Computed values

O-Si⁴⁺-O pathway for silicon migration around site 40 in glassy SiO2 (model A, θ(Si-O-Si) = 128° and 128°) / HSE06 hybrid DFT / E_form vs. the atom in crystalline Si: 5.06 eV / ΔE of the hop: -2.33 eV / migration energy barrier: 1.41 eV
Ga hopping along O-Si⁴⁺-O at a Si(110)/SiO2 interface, model A (around 40: Si-O-Si 160° and 117°) at -1.2% strain / PET-MAD (a learned potential) / E_form vs. the atom in crystalline Si: 3.62 eV / ΔE of the hop: 1.05 eV
P hopping along O-Si⁴⁺-O at a Si(110)/SiO2 interface, model C (around 4: Si-O-Si 129° and 130°) at -6.0% strain / PET-MAD (a learned potential) / E_form vs. the atom in crystalline Si: 4.88 eV / ΔE of the hop: -0.384 eV
iodine atom moving along Si(III)-Si(III)-O in SiO2 glass with a single oxygen vacancy (entry no. 3, Si-Si bond length of 2.32 Å and Si-O-Si bond angle of 119 degrees) / HSE06 hybrid DFT / E_form vs. the atom in crystalline Si: -1.66 eV / migration energy barrier: 2.99 eV
elementary Si diffusion step via Sn-O-Si(4+) in Si(001)/SiO2 interface structure A with substitutional Sn at the Si(2+) position (crossing 17, 144° Si-O-Si angle) / PET-MAD (a learned potential) / E_form vs. the atom in crystalline Si: 1.64 eV / ΔE of the hop: 1.82 eV
B hop along Si(0)-Ge-O (Ge in place of Si(II), Si(001)/SiO2 interface, model A, entry #32, r(Si-Si) = 2.36 Å, θ(Si-O-Si) = 142°) / HSE06 hybrid DFT / E_form vs. the atom in crystalline Si: 3.20 eV / ΔE of the hop: -1.51 eV
Si diffusion hop via O-Si⁴⁺-NH, with NH on the O site, in SiO2/Si(001) interface model A (around site 19, ∠Si-O-Si = 144° and 155°) / r2SCAN (CP2K, on a learned potential's structure) / E_form vs. the atom in crystalline Si: 2.68 eV / ΔE of the hop: 0.729 eV
Sb hopping along Si¹⁺-Si³⁺-O at a Si(111)/SiO2 interface, model A (entry 29: Si-Si 2.34 Å, Si-O-Si 136°) at -1.2% strain / PET-MAD (a learned potential) / E_form vs. the atom in crystalline Si: 3.29 eV / ΔE of the hop: 0.0784 eV
carbon migration along the Si⁰–Si³⁺–O pathway in model A of the interface between (110) silicon and SiO2 (entry 8, with Si–Si bond length 2.34 Å and Si–O–Si bond angle 134°) under an applied strain of -6.0% / HSE06 hybrid DFT / E_form vs. the atom in crystalline Si: 0.361 eV / ΔE of the hop: 3.87 eV
Ge migration along the Si¹⁺–Si¹⁺–O path at the Si(110)/SiO2 interface (model D, entry 20, Si–Si distance 2.33 Å, Si–O–Si angle 130°) under -5.0% strain / PET-MAD (a learned potential) / E_form vs. the atom in crystalline Si: 4.02 eV / migration energy barrier: 0.301 eV
Tl migration along Si¹⁺–O–Si⁴⁺ at the Si(110)/SiO2 interface (model A, crossing 33, Si–O–Si angle 160°) under -2.2% strain / PET-MAD (a learned potential) / E_form vs. the atom in crystalline Si: 0.841 eV / ΔE of the hop: 3.16 eV
Pb hopping along Si⁰-Si¹⁺-CH2(for O) at a Si(110)/SiO2 interface, model C (entry 45: Si-Si 2.39 Å, Si-O-Si 141°) at +5.0% strain / PET-MAD (a learned potential) / E_form vs. the atom in crystalline Si: 2.81 eV / ΔE of the hop: -1.76 eV